Calculated properties

Calculations on the oxidative addition reaction Co(CO)2(NO) + HI → CoHI(CO)2(NO) in the gas phase with ωB97X-D3(BJ) (remark: spin-contaminated; the path may end in a higher isomer of the product) yield a I-H distance (broken bond, in the product) of 4.01 Å, a I-H Mayer bond order (broken bond, in the product) of 0.04, a Co-I distance (new bond in the product) of 2.55 Å, a Co-I Mayer bond order (new bond in the product) of 0.82, a Co-H distance (new bond in the product) of 1.46 Å and a Co-H Mayer bond order (new bond in the product) of 0.77.